Q: What does MS-PBEl give for a two-dimensional (2D) nanosheet of TaMoTe4 (No. 31) (1 ML)?
A: The density of states within about 0.2 eV of the Fermi level is 0.310 states/eV per atom.

Task: estimate the HSE06 hybrid DFT result for Mn3P(001) (No. 63) (slab thickness = 5.2 Å) (remark: not the ground state).
Answer: density of states within about 0.2 eV of the Fermi level 0.303 states/eV per atom, spin polarisation near the Fermi level -2.23 % and largest spin moment on one atom 4.242 μB